Computed values

r2SCAN+rVV10 run on initially bare (110) surface of rutile GeO₂ after exchanging 1.9 oxygen atoms per square nanometer for 2 bromine atoms apiece, 1.07 nm² cell (remark: from a provisional projection; sensitive to the slab's thickness) finished: mean ICOHP per Br–Ge bond, added Br with 1 Ge neighbours = -5.92 eV, avg. Br-Ge bond order from ICOBI, added Br on 1 Ge = 0.83
CCSD(T)//ωB97X-D3(BJ) run on the gas-phase dissociation SiMe3(CH2tBu) → SiMe3 + CH2tBu (remark: not checked against measurements) finished: ΔE_diss(0 K) = 3.79 eV
DFT (r2SCAN) run on a-GaZnO (Ga:Zn = 1:5), O vacancy (charge 0) (remark: not checked against measurements; a learned potential made the glass; with the core hole its sign may differ; some sites include a lasting rearrangement of the glass) finished: initial-state ΔEB(O 1s) (mean for the defect's O neighbors within 4 Å, referenced to the same atoms in the defect-free cell, averaged over 28 sites) = -0.01 eV, lowest of 28 per-site averages of the initial-state O 1s XPS binding energy shift for oxygen within 4 Å of the defect, with respect to the same atoms in its absence = -0.18 eV, initial-state ΔEB(O 1s) (mean for the defect's O neighbors within 4 Å, referenced to the same atoms in the defect-free cell, highest of 28 sites) = 0.14 eV, 1σ spread of the initial-state O 1s core-level shift over 28 defect sites, each averaged over all O within 4 Å of the defect, referenced to the same atoms without the defect = 0.09 eV
PBE0-D3(BJ)/SMD//B3LYP-D4 run on Si–H bond-breaking reaction of the model silicon cluster Si(SiH₃)₃-H with HF₂⁻ in water, 4 further explicit waters, etchant at 1 mol/L, associative path (remark: this method missed its lab check) finished: complexation free energy at 25 °C (reactant complex minus separated reactants) = 33.9 kJ/mol, ΔG_TS1 vs. isolated reactants (Si–F bond making plus 2 H transfers, T = 25 °C) = 70.6 kJ/mol, free energy ΔG of the reaction intermediate referenced to infinitely separated reactants (adduct, 25 °C) = 65.9 kJ/mol, ΔG‡ of TS2 (Si–H scission with H transfer, 25 °C) measured from the separated reactants = 88.7 kJ/mol, Gibbs free energy of the product complex relative to the separated reactants at 25 °C = -7.8 kJ/mol
DFT (r2SCAN) run on Al in Fm-3m, free-standing 0.46 nm thick (111) film, 2 atomic layers, 300 K, current along [1-21] (remark: not checked against measurements) finished: conductance per unit width in the ballistic limit (Fermi energy shifted by +0.2 eV) = 8.57 G₀/nm
hybrid DFT (HSE06) run on interstitial H near the interface of amorphous La2O3 on amorphous SiO2, 1.6 Å into the amorphous La2O3 from interface 2, bonded to 1 La + 1 O at charge +1, bonded to 3 La at charge -1 (remark: one site in one model; shallow levels aren't counted) finished: q(EF = E_VBM), a-La₂O₃ = 1 e, equilibrium charge state at EF = EC in a-La₂O₃ = -1 e
r2SCAN on HSE06 geometries run on corundum (alumina), nearest-neighbor Ga_Al–Zn_Al pair, charge +1, spin 1, about C1 symmetry, nucleus: O with 3 Al at 1.87 to 1.96 Å and 1 Zn at 1.92 Å, 2.76 Å from the atom with the most spin (remark: HSE06, which gave the structure, may spread the hole too far) finished: CQ(¹⁷O) = -4.39 MHz, Voronoi spin population of the atom = 0.165 electrons
ωB97M-V/SMD//B3LYP-D4 with no outer waters run on Au(CH₃N₅)₂(OH)₂⁺ (aq), square planar, singlet, ligand bound by 2 ring N, protonated at ring N ×2; ligand, in any protonation state: 5-aminotetrazolate finished: highest occupied MO energy = -9.945 eV, LUMO energy level (E_LUMO, potentially a diffuse state) = -0.712 eV, ΔG_solv (implicit solvent) = -297.1 kJ/mol, dipole moment about the center of mass = 0.96 D
HSE06 on r2SCAN geometries run on amorphous oxide with a metal composition of In:Ga:Zn = 3:1:2, O atom (bonded to 3 In and 1 Zn; 3.32 Å from the defect) at an O vacancy (charge +2; the missing O was bonded to 2 In, 1 Ga and 1 Zn; nearest metals In at 2.0 Å, Ga at 2.1 Å, In at 2.6 Å, Zn at 2.8 Å and Zn at 3.2 Å) (remark: such values missed their lab check; a learned potential made the glass; includes a lasting rearrangement of the glass) finished: ¹⁷O quadrupole coupling constant (C_Q) = 2.57 MHz
hybrid DFT (HSE06) run on interstitial O near the interface of amorphous Al2O3 on amorphous SiO2, 2.6 Å into the amorphous Al2O3 from interface 1, bonded to 1 Al + 1 Si at charge +1, bonded to 1 Al + 1 Si at charge -2 (remark: one site in one model; a metastable level; the glass itself may hold the carrier; includes a wider rearrangement of the stack; the defect moves or rebonds away from this site; not converged with the cell's size; its depth differs with its charge; this method missed its lab check) finished: (0/-1) charge transition level above the VBM of amorphous Al₂O₃ = 0.86 eV, (0/-1) charge transition level below the CBM of amorphous Al₂O₃ = 4.57 eV, (0/-1) charge transition level above the VBM of amorphous SiO₂ = 1.38 eV, (0/-1) charge transition level below the CBM of amorphous SiO₂ = 6.09 eV
DFT-LDA run on charge-compensated Pr-doped tetragonal ZrO₂ (P42/nmc) with Pr on 12.5% of cation sites and vacancies on 3.12% of O sites, stress-free, one quasi-random Zr28Pr4O62 cell (remark: not checked against measurements) finished: average high-frequency dielectric constant ε∞ = 5.45
HSE06-D3(BJ)//r2SCAN+rVV10 run on ScF₃(100) surface at a six-coordinate site, reaction Sc* + 3 F* + CO(g) → Sc vacancy + ScF3(CO)(g) at a top Sc atom (originally bonded to 6 F), 1.62 nm² cell (remark: not checked against measurements; includes a rearrangement of the surface; the vacancy's form may be peculiar to r2SCAN+rVV10) finished: energy change of the overall reaction per etched atom = 4.49 eV
DFT (r2SCAN) run on 3C-silicon carbide, nearest-neighbor C_Si–C_Si pair, 3C polytype, charge +1, Cs symmetry, local vibrational mode: the 3rd highest of 5, mostly of atoms other than the defect's C and C, in a phonon gap finished: E_kin(atom)/E_kin(mode) for C at 1.68 Å from the defect's C (higher ratio of 2 such atoms) = 0.32, fractional contribution to the mode kinetic energy from the lesser contributor of 2 carbon atoms 1.68 Å from the defect's carbon = 0.17, E_kin(atom)/E_kin(mode) for one C at 1.69 Å from the defect C = 0.09, kinetic-energy weight of the mode on the defect C more distant from its closest C = 0.04
HSE06-D3(BJ)//r2SCAN+rVV10 run on amorphous Si3N4 with 4.3 F and 4.3 NH per nm², etch step (*N)2(*NH)SiF + HF(g) + NH3(g) → (*N)(*NH)SiF2 + *NH + NH3(g) (HF breaking the Si-N back bond (to *N), with NH3 as the proton's relay), at the Si that starts bonded to F at 1.59, N at 1.69, N at 1.80 and N at 1.84 Å, whose 1.84 Å bond breaks, 1.16 nm² cell (remark: r2SCAN+rVV10 missed its lab check on barriers; its edge-sharing tetrahedra may be unusually reactive; one patch of a glass that a learned potential made; one site of one small amorphous model; the surface is metastable, as it has a lower form) finished: Ea (from the adsorbed state) = 0.47 eV, E(TS) − E(separated reactants) = -0.92 eV, reverse barrier from the adsorbed products = 1.74 eV, overall activation barrier including desorption (largest uphill energy difference from any state to a later one) = 0.49 eV
DFT (r2SCAN) run on amorphous oxide with a metal composition of In:Ga:Zn = 10:1:1, O atom (bonded to 2 In and 1 Zn; 3.24 Å from the defect) at an O vacancy holding one H (charge -1; as H on metal; the missing O was bonded to 4 In; nearest metals In at 2.0 Å, In at 2.0 Å, In at 2.5 Å, In at 2.5 Å and Zn at 3.4 Å) (remark: such values missed their lab check; a learned potential made the glass; it may ionize in a larger cell; metals trap two of the electrons, and in HSE06 such forms are almost never as stable as charge +1) finished: ¹⁷O quadrupole coupling constant (C_Q) = 4.09 MHz, asymmetry parameter η of the electric field gradient tensor = 0.58
r2SCAN on HSE06 geometries run on diamond-cubic Ge in Fd-3m, Co on Ge's site, at the measured lattice, charge -1, spin 1, about C3v symmetry, nucleus: Ge with 4 Ge at 2.45 to 2.47 Å, 3.97 Å from the atom with the most spin, mean of 3 alike (remark: sensitive to the k-mesh; the isotropic part lacks core polarization) finished: ⁷³Ge Fermi contact hyperfine interaction = -4.10 MHz, anisotropic ⁷³Ge hyperfine coupling constant b (A∥ = a + 2b) = 0.34 MHz